Simulation summary

r²SCAN+rVV10 predicts that C7H6Cl2O3S [P-1] has a mean Bader charge (C) of 0.41 e, a mean Bader charge (H) of 0.19 e, a mean Bader charge (O) of -1.22 e, a mean Bader charge (S) of 0.07 e and a mean Bader charge (Cl) of -0.21 e.

r2SCAN meta-GGA predicts that GaAuSr2 [P21/m] has a mean Bader charge (Sr) of 1.31 e, a mean Bader charge (Au) of -1.58 e and a mean Bader charge (Ga) of -1.04 e.

r2SCAN meta-GGA gives MgHfRh2Ga2 [P-3m1] a mean Bader charge (Mg) of 1.60 e, a mean Bader charge (Hf) of 1.62 e, a mean Bader charge (Rh) of -1.46 e and a mean Bader charge (Ga) of -0.15 e.

r²SCAN+rVV10 predicts that AlPNCl5 [P-1] has a mean Bader charge (Al) of 2.49 e, a mean Bader charge (P) of 3.15 e, a mean Bader charge (N) of -2.25 e and a mean Bader charge (Cl) of -0.68 e.